Computed values

When neutral In on the Ag site (site 1 of 3) in tetragonal AlIn3Ag4Sr2 (space group P-4m2, no. 115) (30-atom cell, from the pure elements) is calculated with DFT-PBEsol, the formation energy E_f is -0.27 eV.

We ran PET-OMat-S (machine-learned potential) on neutral Cu on the Lu site in hexagonal CuLuO2 (space group P6_3/mmc, no. 194) (32-atom cell, from the pure elements) and found that its formation energy E_f is 8.61 eV.

We ran DFT-PBEsol on a neutral vacancy on the Al sublattice (9-fold site) in triclinic Al2La3I2 (space group P-1, no. 2) (28-atom cell, from the pure elements) and found that its formation energy E_f is 2.33 eV.

When a neutral vacancy on the Sb sublattice in tetragonal GaIn4P3Sb2 (space group I-4m2, no. 119) (30-atom cell, from the pure elements) is calculated with PET-MAD-S 1.6+D3(BJ) (machine-learned potential), the formation energy E_f is 1.30 eV.

When neutral S on the C site (next to 3 Hf and 3 Zr) in trigonal ZrHf3C2S2 (space group P3m1, no. 156) (32-atom cell, from the pure elements) is calculated with AM05 (remark: doubtful: it includes the strain energy of another functional's geometry), the formation energy E_f is 0.33 eV.

When a neutral vacancy on the Ga sublattice (site 1 of 2) in rhombohedral GaIn2N3 (space group R3, no. 146) (24-atom cell, from the pure elements) is calculated with SevenNet-0+D3(BJ) (machine-learned potential), the formation energy E_f is 7.49 eV.

When a neutral vacancy on the W sublattice (site 2 of 2) in hexagonal W3NbS6Se2 (space group P-6m2, no. 187) (36-atom cell, from the pure elements) is calculated with DFT-HSE06 (remark: doubtful: it includes the strain energy of another functional's geometry), the formation energy E_f is 6.21 eV.

When a neutral vacancy on the Pt sublattice in monoclinic PtK2Te2 (space group C2/m, no. 12) (35-atom cell, from the pure elements) is calculated with TPSS (remark: doubtful: it includes the strain energy of another functional's geometry), the formation energy E_f is 1.60 eV.

We ran LAK on a neutral vacancy on the Ga sublattice (site 2 of 2) in monoclinic Al4Ga3InAs8 (space group C2, no. 5) (32-atom cell, from the pure elements) (remark: doubtful: it includes the strain energy of another functional's geometry) and found that its formation energy E_f is 3.73 eV.

We ran DFT-HSE06 on a neutral native P interstitial in monoclinic In4N3P (space group Pm, no. 6) (32-atom cell, from the pure elements) (remark: doubtful: it includes the strain energy of another functional's geometry) and found that its formation energy E_f is 2.11 eV.

When a neutral P-on-Ga antisite (site 2 of 5) in In3Ga5P7As (space group Cm) (32-atom cell, from the pure elements) is calculated with r2SCAN+SOC (remark: doubtful: it includes the strain energy of another functional's geometry), the formation energy E_f is 2.54 eV.

We ran DFT (LDA) on a neutral vacancy on the Si sublattice in tetragonal Co2CaSiP (space group I4mm, no. 107) (25-atom cell, from the pure elements) (remark: doubtful: it includes the strain energy of another functional's geometry) and found that its formation energy E_f is 3.10 eV.